* underdense amorphous InGaZnO4 of density 5.24 g/cm³, Zn atom (bonded to 4 O; 3.69 Å from the defect) at interstitial H (charge -1; as H on metal; nearest metals In at 1.8 Å, In at 2.9 Å, Zn at 3.3 Å, In at 3.4 Å and Zn at 3.5 Å): r²SCAN (remark: such values missed their lab check; a learned potential made the glass; usually not the lowest form at this charge) quadrupole coupling C_Q of ⁶⁷Zn 20.2 MHz, field-gradient asymmetry η 0.52
* amorphous Ga-Zn mixed oxide with a molar Ga-to-Zn ratio of 1:5, Zn atom (bonded to 4 O at 1.91 to 2.06 Å) (the lower in coupling of 2 such), quenched structure 2, no defects: HSE06 on r2SCAN geometries (remark: such values missed their lab check; a learned potential made the glass) quadrupole coupling C_Q of ⁶⁷Zn -26.7 MHz
* amorphous In-Ga-Zn oxide (In:Ga:Zn = 1:1:4), Zn atom (bonded to 3 O and 2 H; to 4 O without the defect; 1.76 Å from the defect) at an O vacancy holding two H (charge 0; as two H on metals; the missing O was bonded to 4 Zn; nearest metals Zn at 1.9 Å, Zn at 2.0 Å, Zn at 2.1 Å, Zn at 2.1 Å and Zn at 3.7 Å): LAK on r2SCAN geometries (remark: such values missed their lab check; a learned potential made the glass; includes a lasting rearrangement of the glass) quadrupole coupling C_Q of ⁶⁷Zn 10.9 MHz
* a-In–Ga–Zn–O with cation ratio In:Ga:Zn = 1:1:2, Zn atom (bonded to 4 O; 3.27 Å from the defect) at an O vacancy (charge 0; the missing O was bonded to 1 In, 1 Ga and 1 Zn; nearest metals Ga at 1.4 Å, In at 1.8 Å, Zn at 2.4 Å, Zn at 3.2 Å and Zn at 3.3 Å): HSE06 on r2SCAN geometries (remark: such values missed their lab check; a learned potential made the glass) quadrupole coupling C_Q of ⁶⁷Zn -18.6 MHz